Simulation summary

* Y4Co2In5 (P2/m, no. 10): r²SCAN calculated band gap 0.00 eV
* ThSnI6 (P-31c, no. 163): r2SCAN+rVV10 electron mass (in the ab plane) 1.1 m_e, electron mass (along c) 0.63 m_e
* TlNpH2F8 (P-1, no. 2): r2SCAN+rVV10 site moments (Np) 1.75 μB
* CrSiTe4 (C2/m, no. 12): r2SCAN+rVV10 electrons per atom (filled shells, Cr 3d) 4.9, band centre from the Fermi level (filled shells, Cr 3d) -1.97 eV, electrons per atom (filled shells, Si 3p) 2.5, electrons per atom (filled shells, Te 5s) 1.8, band centre from the Fermi level (filled shells, Te 5s) -10.98 eV, electrons per atom (filled shells, Te 5p) 4.2
* PbCdO3 (Pnma, no. 62): r²SCAN electrons per atom (filled shells, Pb 6s) 0.9, band centre from the valence band top (filled shells, Pb 6s) -6.69 eV, electrons per atom (filled shells, Pb 6p) 0.9, band centre from the valence band top (filled shells, Pb 6p) -3.10 eV, electrons per atom (filled shells, Cd 4d) 9.9, band centre from the valence band top (filled shells, Cd 4d) -6.11 eV
* BiAsTe3 (P21/m, no. 11): r2SCAN shifted to the HSE06 gap with spin–orbit coupling refractive index at 589 nm (along b) 4.95, refractive index at 589 nm (at 39° from c) 5.00, refractive index at 589 nm (at 30° from a) 5.34
* La2Au4GaGe3 (P-4m2, no. 115): r²SCAN electrons per atom (filled shells, Ge 4p) 3.0, band centre from the Fermi level (filled shells, Ge 4p) -3.49 eV
* ZrTaMnRu (P4mm): r²SCAN absorption of a small sphere in water (400 to 700 nm) 7.6 μm²/μm³, absorption of a small sphere in water (700 to 1350 nm) 3.7 μm²/μm³
* Ta2OTe4Br10 (P-1, no. 2): r2SCAN+rVV10 mean Bader basin volume (Ta) 11.6 Å³, mean Bader basin volume (O) 13.8 Å³, mean Bader basin volume (Te) 35.7 Å³, mean Bader basin volume (Br) 34.8 Å³
* Au4GaSn (Cmc21, no. 36): r²SCAN reflectance (450 nm) 74 %, reflectance (550 nm) 78 %, reflectance (633 nm) 79 %, reflectance (650 nm) 80 %
* SrRhPdSnSb (P4/nmm, no. 129): r²SCAN resistivity times mean free path along worst axis 52.1 ×10⁻¹⁶ Ω m²
* VFeZn (P3m1, no. 156): r²SCAN formation energy -0.03 eV per atom
* NbVMo2 (Pmma, no. 51): r²SCAN reflectance (450 nm) 56 %, reflectance (550 nm) 60 %, reflectance (633 nm) 60 %, reflectance (650 nm) 60 %
* LiNpF4 (C2/c, no. 15): r2SCAN shifted to the HSE06 gap onset of direct absorption at 1 per μm 4.05 eV, calculated onset above band gap 0.02 eV, onset of direct absorption at 10 per μm 5.73 eV, direct absorption at 589 nm 0.00 per μm, efficiency of an ideal solar cell 0.5 μm thick by direct absorption 0.0 %
* Mn3FeCl8 (C2/m, no. 12): r2SCAN+U+rVV10 shifted to the HSE06 gap onset of direct absorption at 1 per μm 5.07 eV, calculated onset above band gap 1.44 eV, onset of direct absorption at 10 per μm 5.93 eV, direct absorption at 589 nm 0.00 per μm, efficiency of an ideal solar cell 0.5 μm thick by direct absorption 0.0 %
* BiMgO(AsO4) (P-1, no. 2): r²SCAN gap slope with pressure -2.3 meV/GPa, calculated gap slope with log volume 0.15 eV, calculated least direct gap slope with log volume -0.24 eV, hydrostatic bulk modulus 67.1 GPa